Simulation summary

- Ni2B [I4/mcm], S substituting for B, 1 in 8: MS-B86bl (remark: doubtful: it includes the strain energy of another functional's geometry) substitution energy 1.67 eV
- silver aluminum sulfide [P3m1], platinum replacing aluminum, 1 in 9: PBEsol substitution energy 2.50 eV
- chalcopyrite cadmium tin arsenide, antimony replacing tin, 1 in 8: MS-B86bl (remark: doubtful) substitution energy 0.86 eV
- TeSe2, phosphorus replacing selenium in a sheet, 1 in 24: HSE06 (remark: doubtful: it includes the strain energy of another functional's geometry) substitution energy 1.06 eV
- TaW6Mo [P4/mmm], niobium replacing tantalum, 1 in 4: PBEsol substitution energy 0.11 eV
- BaCu2O2 [I4_1/amd], lead replacing copper, 1 in 12: mBEEF (remark: doubtful: it includes the strain energy of another functional's geometry) substitution energy 1.10 eV
- Ag6InSn [P-6m2], bismuth replacing tin, 1 in 6: HSE06 substitution energy 0.26 eV
- Ti2In [I4/mmm], lead replacing indium, 1 in 9: PET-OMat-S (machine-learned potential) substitution energy 0.42 eV
- half-Heusler ScRhTe, palladium replacing rhodium, 1 in 8: HSE06 (remark: doubtful: it includes the strain energy of another functional's geometry) substitution energy 1.34 eV
- Pt12PdIn3 [P4/mmm], Cd substituting for In (site 1 of 2), 1 in 6: PET-OMAD-S (machine-learned potential) substitution energy 0.79 eV
- InGa3P4 [Amm2], cadmium replacing indium, 1 in 4: PBEsol substitution energy 0.95 eV
- BaAuSn [P63/mmc], Bi substituting for Sn, 1 in 8: r2SCAN+SOC (remark: doubtful: it includes the strain energy of another functional's geometry) substitution energy -0.44 eV
- HfGe5N8 [R-3m], oxygen replacing nitrogen (next to 4 Ge), 1 in 16: HSE06 (remark: doubtful: it includes the strain energy of another functional's geometry) substitution energy -1.04 eV
- WMn4Ru [F-43m], molybdenum replacing tungsten, 1 in 4: PBEsol substitution energy 0.05 eV
- In [I4/mmm], Li substituting for In, 1 in 32: HSE06 substitution energy -0.50 eV
- Cr3GaC2 [P6_3/mmc], antimony replacing chromium (6-fold site), 1 in 24: SevenNet-0 (machine-learned potential) substitution energy 5.00 eV
- K2P2O5F2 [C2/c], sodium replacing potassium, 1 in 8: r2SCAN+D4 (remark: doubtful: the cell isn't fully relaxed) substitution energy 0.39 eV
- BiSb2Te3 [P-3m1], phosphorus replacing tellurium (next to 3 Sb), 1 in 18: PET-OMAD-S+D3(BJ) (machine-learned potential) substitution energy 0.60 eV
- TiGeO4 [P2_12_12], gallium replacing germanium, 1 in 8: r2SCAN+D3(BJ)+SOC substitution energy 1.41 eV
- V4CP2N [P-3m1], oxygen replacing nitrogen, 1 in 4: r2SCAN substitution energy -0.89 eV
- CaRh3Sn2 [P6mm], Ta substituting for Ca, 1 in 6: PBEsol substitution energy 1.82 eV
- rock-salt indium arsenide, selenium replacing arsenic, 1 in 16: PBEsol substitution energy -1.08 eV
- B1 hafnium carbide, antimony replacing hafnium, 1 in 16: TM (remark: doubtful: it includes the strain energy of another functional's geometry) substitution energy 6.19 eV
- barium nitride hydride [P-3m1], sulfur replacing nitrogen, 1 in 9: r2SCAN substitution energy -1.58 eV